At the LDA (VWN) level, intermetallic VCr7 (space group Pm-3) (remark: doubtful: it includes the strain energy of another functional's geometry) shows an energy of mixing from Cr and V in the Pm-3n structure of 10.06 meV/atom.